Calculated properties

Cu2HgPbSe2Te2 in Fmm2
functional: LDA
V/N: 26.9 Å³ per atom